{"compound": "NaLi₂BiI₆", "space_group": "No. 146", "system": "-1.5% biaxial strain parallel to (0001)", "method": "AM05", "strain energy E_s [meV/atom]": 1.488, "average in-plane stress (σ_xx + σ_yy)/2 (tensile > 0) [GPa]": -0.422}
{"compound": "IGZO", "space_group": "No. 160", "system": "uniaxially strained by +2% along [0001], zero transverse strain", "method": "r²SCAN", "strain energy E_s [meV/atom]": 3.860, "applied uniaxial stress (σ > 0 for tension) [GPa]": 5.235}
{"compound": "TiMnCoSn", "space_group": "No. 216", "system": "-1.5% biaxial strain parallel to (001)", "method": "LAK", "strain energy E_s [meV/atom]": 7.687, "average in-plane stress (σ_xx + σ_yy)/2 (tensile > 0) [GPa]": -5.842}
{"compound": "hexagonal ZrO", "space_group": "P-62m", "system": "+1.6% uniaxial strain along [1-100]", "method": "PET-MAD-S 1.6 (machine-learned potential)", "strain energy E_s [meV/atom]": 3.013, "applied uniaxial stress (σ > 0 for tension) [GPa]": 4.614}
{"compound": "MgCd₂S₃", "space_group": "No. 164", "system": "-1.5% biaxial strain parallel to (0001)", "method": "PET-OMAD-S (machine-learned potential)", "strain energy E_s [meV/atom]": 3.713, "average in-plane stress (σ_xx + σ_yy)/2 (tensile > 0) [GPa]": -2.131}
{"compound": "KTaO3", "space_group": "Pm-3m", "system": "+2.4% shear strain between [110] and [001]", "method": "r²SCAN", "strain energy E_s [meV/atom]": 2.460, "shear stress component [GPa]": 2.585}
{"compound": "strontium hafnate", "space_group": "No. 63", "system": "(001) biaxial strain, ε_∥ = +3%, ε_⊥ = 0", "method": "r²SCAN", "strain energy E_s [meV/atom]": 24.42, "average in-plane stress (σ_xx + σ_yy)/2 (tensile > 0) [GPa]": 8.995}
{"compound": "Mg₂Zn₂S₃Se", "space_group": "No. 6", "system": "uniaxially strained by -0.8% along [010]", "method": "PBEsol+D3(BJ)", "strain energy E_s [meV/atom]": 0.282, "applied uniaxial stress (σ > 0 for tension) [GPa]": -0.524}
{"compound": "anti-La2O3-type Mg₃Sb₂", "system": "uniaxially strained by +1.5% along [0001]", "method": "LDA", "strain energy E_s [meV/atom]": 1.264, "applied uniaxial stress (σ > 0 for tension) [GPa]": 1.058}
{"compound": "MgAu₂F₈", "space_group": "No. 12", "system": "(001) biaxial strain, ε_∥ = -4.5%, ε_⊥ = 0", "method": "rVV10", "strain energy E_s [meV/atom]": 30.23, "average in-plane stress (σ_xx + σ_yy)/2 (tensile > 0) [GPa]": -8.829}
{"compound": "Li2PtH6", "space_group": "Fm-3m", "system": "+3.6% biaxial strain in the (001) plane", "method": "r²SCAN", "strain energy E_s [meV/atom]": 4.387, "average in-plane stress (σ_xx + σ_yy)/2 (tensile > 0) [GPa]": 2.221}
{"compound": "ordered Zn₀.₅Hg₀.₅O", "space_group": "No. 15", "system": "-1.5% biaxial strain parallel to (001)", "method": "r²SCAN", "strain energy E_s [meV/atom]": 2.396, "average in-plane stress (σ_xx + σ_yy)/2 (tensile > 0) [GPa]": -1.830}
{"compound": "RbLiZnF6", "space_group": "P312", "system": "+0.75% uniaxial strain along [0001]", "method": "r²SCAN", "strain energy E_s [meV/atom]": 0.084, "applied uniaxial stress (σ > 0 for tension) [GPa]": 0.241}
{"compound": "Ru₂Ge₃", "space_group": "No. 116", "system": "-1.5% biaxial strain parallel to (001)", "method": "PET-OMat-S (machine-learned potential)", "strain energy E_s [meV/atom]": 7.957, "average in-plane stress (σ_xx + σ_yy)/2 (tensile > 0) [GPa]": -5.681}
{"compound": "L12-ordered Au₃Cu", "system": "-2% biaxial strain parallel to (110)", "method": "PET-MAD-S 1.6 (machine-learned potential)", "strain energy E_s [meV/atom]": 5.484, "average in-plane stress (σ_xx + σ_yy)/2 (tensile > 0) [GPa]": -2.558}
{"compound": "ZrTeS₄", "space_group": "No. 10", "system": "+3.6% shear deformation between [100] and [010]", "method": "r2SCAN+D3(BJ)", "strain energy E_s [meV/atom]": 0.904, "shear stress component [GPa]": 0.337}
{"compound": "AlB₂P₃", "space_group": "No. 156", "system": "uniaxially strained by +1.5% along [0001]", "method": "OFR2", "strain energy E_s [meV/atom]": 2.834, "applied uniaxial stress (σ > 0 for tension) [GPa]": 4.404}
{"compound": "YScIn₂N₄", "space_group": "No. 160", "system": "uniaxially strained by -2% along [0001]", "method": "r²SCAN", "strain energy E_s [meV/atom]": 5.355, "applied uniaxial stress (σ > 0 for tension) [GPa]": -6.374}
{"compound": "Nb5In", "space_group": "P4/mmm", "system": "+3.6% biaxial strain in the (001) plane, other dimensions held", "method": "PET-OMat-S (machine-learned potential)", "strain energy E_s [meV/atom]": 45.57, "average in-plane stress (σ_xx + σ_yy)/2 (tensile > 0) [GPa]": 9.884}
{"compound": "Mg3V2O8", "space_group": "Cmce", "system": "+0.5% biaxial strain in the (100) plane", "method": "r²SCAN", "strain energy E_s [meV/atom]": 0.429, "average in-plane stress (σ_xx + σ_yy)/2 (tensile > 0) [GPa]": 1.270}
{"compound": "MgHgZnCdTe₄", "space_group": "No. 8", "system": "(010) biaxial strain, ε_∥ = -3%, ε_⊥ = 0", "method": "PBEsol", "strain energy E_s [meV/atom]": 18.03, "average in-plane stress (σ_xx + σ_yy)/2 (tensile > 0) [GPa]": -3.087}
{"compound": "L10 VPt", "system": "(001) biaxial strain, ε_∥ = +2%, ε_⊥ = 0", "method": "MEAM (force field)", "strain energy E_s [meV/atom]": 29.37, "average in-plane stress (σ_xx + σ_yy)/2 (tensile > 0) [GPa]": 17.17}
{"compound": "InGa₃P₂Sb₂", "space_group": "No. 115", "system": "(001) biaxial strain, ε_∥ = -3%, ε_⊥ = 0", "method": "PBEsol", "strain energy E_s [meV/atom]": 21.30, "average in-plane stress (σ_xx + σ_yy)/2 (tensile > 0) [GPa]": -4.803}
{"compound": "Ga4AlP4Sb", "space_group": "Imm2", "system": "-2% biaxial strain in the (001) plane", "method": "r²SCAN", "strain energy E_s [meV/atom]": 7.639, "average in-plane stress (σ_xx + σ_yy)/2 (tensile > 0) [GPa]": -2.873}
{"compound": "BeZnO₂", "space_group": "No. 122", "system": "(100) biaxial strain, ε_∥ = +1.5%, ε_⊥ = 0", "method": "PBEsol", "strain energy E_s [meV/atom]": 3.848, "average in-plane stress (σ_xx + σ_yy)/2 (tensile > 0) [GPa]": 5.413}
{"compound": "A15 Ta₃Au", "system": "+0.5% biaxial strain parallel to (001)", "method": "MACE-MPA-0 (machine-learned potential)", "strain energy E_s [meV/atom]": 0.831, "average in-plane stress (σ_xx + σ_yy)/2 (tensile > 0) [GPa]": 1.516}
{"compound": "Ca2In2S5", "space_group": "P-3m1", "system": "+1.6% biaxial strain in the (0001) plane", "method": "r2SCAN+D3(BJ)", "strain energy E_s [meV/atom]": 3.822, "average in-plane stress (σ_xx + σ_yy)/2 (tensile > 0) [GPa]": 1.503}
{"compound": "LaAuO₂", "space_group": "No. 166", "system": "+1.5% biaxial strain parallel to (0001)", "method": "MACE-MPA-0 (machine-learned potential)", "strain energy E_s [meV/atom]": 3.781, "average in-plane stress (σ_xx + σ_yy)/2 (tensile > 0) [GPa]": 2.029}
{"compound": "CdHgSTe", "space_group": "Cm", "system": "+2.4% shear strain between [010] and [001]", "method": "PET-OMAD-S (machine-learned potential)", "strain energy E_s [meV/atom]": 0.762, "shear stress component [GPa]": 0.348}
{"compound": "InS", "space_group": "Pnnm", "system": "+0.8% biaxial strain in the (001) plane", "method": "PET-MAD-S 1.6+D3(BJ) (machine-learned potential)", "strain energy E_s [meV/atom]": 0.954, "average in-plane stress (σ_xx + σ_yy)/2 (tensile > 0) [GPa]": 0.784}
{"compound": "AuInTe2", "space_group": "P1", "system": "+1.6% biaxial strain in the (001) plane", "method": "PET-OMAD-S (machine-learned potential)", "strain energy E_s [meV/atom]": 2.623, "average in-plane stress (σ_xx + σ_yy)/2 (tensile > 0) [GPa]": 0.852}
{"compound": "In2AlP2As", "space_group": "P3m1", "system": "-4.5% biaxial strain in the (0001) plane", "method": "PBEsol", "strain energy E_s [meV/atom]": 48.33, "average in-plane stress (σ_xx + σ_yy)/2 (tensile > 0) [GPa]": -7.351}